DFT results

With harmonic transition-state theory on r²SCAN+rVV10//rev-vdW-DF2, we obtain for the bond-breaking step RhCl(CO)₂* → Rh(CO)₂* + Cl* on hydrogen-precovered rhodium (111), 11.9 H nm⁻² (slab cell with a surface area of 1.01 nm²) (remark: the same calculation in rev-vdW-DF2 missed its lab check on clean surfaces' barriers; the slab's lower magnetic state isn't used; may be too fast, as any rise to the separated fragments isn't counted) a log10(k1/s⁻¹), forward step, T = 200 °C of 9.2, a log10(k1/s⁻¹), forward step, T = 300 °C of 9.9, a log10(k1/s⁻¹), forward step, T = 400 °C of 10.4 and a log10 of the reactive sticking coefficient at 300 °C, neglecting site blocking by the layer of 0.0.